Crystal; Space group; Functional; Formation energy [eV per atom]
orthorhombic BaPbHf2O6; Amm2; rSCAN; -3.31
monoclinic In6P5Sb; Cm; PET-OMAD-S (machine-learned potential); -0.16
hexagonal MoP; -; DFT (LDA); -0.79
monoclinic Zn4SbB3O10; Cm; DFT (PBE); -1.75
orthorhombic Pd5Ga3; Pbam; PET-OMat-S (machine-learned potential); -0.62
HgBe5Te6; Cm; DFT (r2SCAN); -0.39
TaNbO4; Cmmm; DFT (PBEsol); -2.65
trigonal ScBN2; P-3m1; DFT (LDA); -0.70